Within DFT-HSE06, rhombohedral PtCuF6 (space group R-3) (-1% strain applied along the [0001] axis) is found to have a highest spin moment of any atom of 0.872 μB. Within DFT-PBEsol, tetragonal Pd8Re (space group I4/mmm) is found to have a single-crystal elastic constant C33 of 298.2 GPa, a single-crystal elastic constant C44 of 112.9 GPa, a VRH Poisson's ratio of 0.337, a longitudinal wave velocity of the polycrystalline aggregate of 5.020 km s⁻¹, an aggregate shear-wave velocity VS of 2.489 km s⁻¹ and a θD^el of 341.3 K.